r²SCAN gives tetragonal Hf2O16Si4SnZr [P-4m2] (remark: doubtful: it includes the strain energy of another functional's geometry) an enthalpy of mixing ΔH_mix from the I-4m2 end members HfSnSi2O8 and HfZrSi2O8 of 0.200 meV per atom.